free-standing (100) slab of tetragonal (P42/nmc) HfO2 with 5 cation layers, pristine surface, indexed using lattice parameters 3.6, 3.6 and 5.2 Å by r2SCAN+rVV10 (remark: not checked against measurements) -> absolute in-plane polar displacement of the cations with respect to the anions at mid-film 0.160 Å, magnitude of the out-of-plane cation–anion polar displacement at the film center 0.000 Å